Within DFT (PBEsol), a thin (001)-oriented layer of strontium iron oxide (Sr₂FeO₄) (≈12-Å-thick layer with the outermost Sr substituted by Pb, indices in the ordered crystal's lattice basis) is found to have an E_vac − EF of 3.72 eV.